First-principles data

compound & space group & case & theory & calculated Eg (with SOC) [eV] \\
\hline
Hf7ZrO16 & P-1 & - & HSE06 hybrid DFT & 5.59 \\
Ag2MgGeTe4 & I-4 & temperature: 600, carriers: electrons, doping: 19 & r2SCAN's bands with HSE06's correction to the gap (with spin-orbit coupling) & 0.95 \\
Ca2BiF & P21/c & temperature: 900, carriers: electrons, doping: 19 & r2SCAN meta-GGA & 1.11 \\